{"formula": "beta-manganese pyrovanadate", "case": "transition: either", "xc": "HSE06 fit to orders, Monte Carlo", "critical temperature of a spin model fitted to magnetic configurations computed with the HSE06 hybrid functional [K]": 28}